Simulation summary

According to r2SCAN+D3(BJ), Ta₂ZnBr₂Cl₄ (C2/m) has an energy of mixing ΔE_mix (reference states: Ta₂ZnBr₆ and Ta₂ZnCl₆, both in space group C2/m) of 13.52 meV/atom.